formula; symmetry; method; result
Ta3TiW4; P4/mmm; r²SCAN; "density 16.60 g/cm³; mean distance to the nearest neighbour 2.779 Å; lattice constant a 3.217 Å; lattice constant c 12.82 Å; mean distance from the Ti site to its 8 nearest neighbours 2.766 Å"
TaRu3Co2; P-6m2; SevenNet-0 (machine-learned potential); bulk modulus 199 GPa